Relaxed structures from a DFT study of S on C's site next to S on C's site in C (Fd-3m)

They can include metastable forms, forms that only their symmetry keeps from distorting, and reference structures, such as a clean host or a free molecule. Many lattices were held, and may come from another functional. Learned potentials proposed many of the starting structures, and made any amorphous part.

A supercell with the defect (214 C and 2 S atoms, charge +1, net moment 1 μB), relaxed in HSE06:
216
Lattice="0 0 10.6793 0 -10.6793 0 10.6793 0 0" pbc="T T T"
C 0.449 -10.232 0.447
C 4.002 -10.232 0.446
C 2.222 -8.453 0.446
C 3.997 -6.668 0.449
C 2.23 -4.889 0.446
C 5.775 -4.884 0.449
C 0.451 -3.123 0.444
C 4.004 -3.113 0.444
C 7.563 -3.117 0.443
C 2.229 -1.337 0.441
C 5.78 -1.341 0.443
C 5.766 -8.441 0.458
C 0.46 -6.647 0.456
C 7.552 -6.633 0.471
C 9.345 -4.885 0.452
C 9.347 -1.367 0.454
C 7.468 -10.277 0.57
C 9.39 -8.253 0.646
C 3.112 -9.342 1.336
C 1.339 -7.557 1.342
C 4.883 -7.555 1.344
C 3.113 -5.78 1.338
C 6.662 -5.762 1.349
C 1.34 -4.004 1.337
C 4.89 -3.998 1.336
C 8.453 -4 1.339
C 3.116 -2.223 1.333
C 6.674 -2.226 1.335
C 10.236 -2.241 1.346
C 1.339 -0.443 1.341
C 4.89 -0.442 1.337
C 6.631 -9.325 1.391
C 10.24 -9.315 1.381
C 8.439 -7.463 1.436
C 10.236 -5.763 1.351
C 8.451 -0.454 1.367
C 2.227 -10.232 2.227
C 9.34 -10.223 2.243
C 3.997 -8.45 2.231
C 2.227 -6.669 2.229
C 5.777 -6.665 2.234
C 0.45 -4.886 2.231
C 4.003 -4.89 2.227
C 7.559 -4.88 2.236
C 2.227 -3.112 2.223
C 5.781 -3.111 2.225
C 9.345 -3.12 2.231
C 0.445 -1.335 2.225
C 4.004 -1.334 2.223
C 7.563 -1.346 2.24
C 5.759 -10.227 2.253
C 0.46 -8.443 2.251
C 7.552 -8.428 2.266
C 9.34 -6.615 2.284
C 1.344 -9.34 3.124
C 4.879 -9.341 3.129
C 8.449 -9.334 3.131
C 3.113 -7.561 3.119
C 6.661 -7.55 3.137
C 10.236 -7.548 3.136
C 1.337 -5.781 3.118
C 4.89 -5.779 3.12
C 8.452 -5.753 3.145
C 3.115 -4.003 3.115
C 6.67 -3.999 3.117
C 10.236 -4.004 3.118
C 1.338 -2.225 3.111
C 4.892 -2.223 3.112
C 8.454 -2.232 3.12
C 3.116 -0.444 3.112
C 6.668 -0.445 3.123
C 10.236 -0.444 3.117
C 0.451 -10.234 4.003
C 3.999 -10.233 4.006
C 7.56 -10.234 4.009
C 2.23 -8.453 4.009
C 5.775 -8.45 4.015
C 9.345 -8.447 4.014
C 0.45 -6.668 4.013
C 4.003 -6.672 4.009
C 7.559 -6.663 4.019
C 2.227 -4.894 4.005
C 5.782 -4.892 4.007
C 9.344 -4.886 4.013
C 0.45 -3.117 3.998
C 4.005 -3.115 4.002
C 7.563 -3.119 4.003
C 2.229 -1.337 3.998
C 5.78 -1.337 4.003
C 9.346 -1.339 4
C 3.12 -9.345 4.892
C 6.669 -9.344 4.896
C 10.239 -9.345 4.89
C 1.34 -7.562 4.895
C 4.89 -7.562 4.901
C 8.453 -7.56 4.899
C 3.115 -5.784 4.896
C 6.67 -5.782 4.9
C 10.236 -5.78 4.895
C 1.338 -4.007 4.892
C 4.893 -4.005 4.894
C 8.455 -4.014 4.885
C 3.117 -2.227 4.89
C 6.67 -2.231 4.885
C 10.239 -2.236 4.88
C 8.454 -0.452 4.885
C 1.344 -0.45 4.883
C 4.889 -0.447 4.889
C 2.24 -10.238 5.77
C 5.776 -10.238 5.774
C 9.35 -10.245 5.768
C 0.451 -8.455 5.776
C 4.004 -8.455 5.786
C 7.563 -8.456 5.782
C 2.227 -6.676 5.787
C 5.781 -6.674 5.788
C 9.345 -6.668 5.779
C 0.45 -4.901 5.782
C 4.005 -4.897 5.784
C 7.563 -4.896 5.78
C 2.23 -3.12 5.779
C 5.783 -3.118 5.781
C 9.347 -3.146 5.753
C 7.563 -1.352 5.763
C 0.458 -1.349 5.762
C 4.006 -1.339 5.78
C 1.36 -9.351 6.646
C 8.459 -2.284 6.615
C 6.659 -0.457 6.647
C 10.247 -0.472 6.632
C 8.459 -9.356 6.655
C 4.892 -9.347 6.671
C 3.116 -7.566 6.676
C 6.674 -7.564 6.673
C 10.236 -7.553 6.658
C 1.338 -5.788 6.674
C 4.892 -5.787 6.676
C 8.454 -5.779 6.667
C 3.117 -4.009 6.672
C 6.67 -4.013 6.668
C 10.239 -4.019 6.663
C 1.343 -2.235 6.664
C 4.893 -2.23 6.669
C 3.122 -0.449 6.668
C 0.489 -10.253 7.507
C 7.559 -10.263 7.518
C 9.347 -8.445 7.532
C 7.563 -3.136 7.547
C 9.359 -1.436 7.463
C 4.008 -10.236 7.563
C 2.229 -8.458 7.562
C 5.78 -8.456 7.558
C 0.445 -6.674 7.564
C 4.004 -6.676 7.565
C 7.563 -6.659 7.552
C 2.229 -4.901 7.562
C 5.78 -4.896 7.562
C 9.346 -4.899 7.56
C 0.458 -3.137 7.55
C 4.006 -3.119 7.56
C 2.237 -1.345 7.554
C 5.781 -1.342 7.557
C 10.331 -9.302 8.328
C 8.409 -0.647 8.252
C 8.451 -7.532 8.445
C 1.344 -4.016 8.449
C 8.454 -4.014 8.447
C 6.659 -2.252 8.442
C 10.247 -2.266 8.427
C 3.122 -2.231 8.45
C 1.353 -0.459 8.44
C 3.117 -9.346 8.453
C 6.67 -9.347 8.452
C 1.339 -7.558 8.456
C 4.89 -7.562 8.457
C 3.116 -5.787 8.455
C 6.668 -5.776 8.454
C 10.236 -5.782 8.455
C 4.889 -4.01 8.452
C 4.898 -0.447 8.452
S 9.293 -10.322 9.256
C 2.228 -10.239 9.339
C 5.786 -10.229 9.349
C 0.449 -8.452 9.346
C 4.002 -8.453 9.346
C 7.468 -8.329 9.301
C 2.227 -6.672 9.346
C 0.451 -4.896 9.344
C 3.999 -4.893 9.345
C 7.56 -4.89 9.345
C 2.24 -3.129 9.341
C 5.776 -3.125 9.34
C 9.35 -3.131 9.334
C 0.489 -1.391 9.325
C 7.559 -1.381 9.315
C 4.008 -1.336 9.342
C 9.34 -6.656 9.355
C 5.759 -6.646 9.351
C 1.333 -9.349 10.229
C 4.891 -9.34 10.239
C 3.112 -7.563 10.236
C 1.344 -5.775 10.238
C 4.879 -5.77 10.237
C 8.449 -5.768 10.244
C 3.12 -4.007 10.233
C 6.669 -4.003 10.234
C 10.239 -4.009 10.233
C 1.36 -2.253 10.227
C 4.892 -2.228 10.232
C 8.459 -2.244 10.223
C 3.117 -0.446 10.232
C 6.67 -0.447 10.232
S 8.506 -9.256 10.322
C 6.631 -7.508 10.253
C 10.24 -7.518 10.263
C 10.331 -0.571 10.277
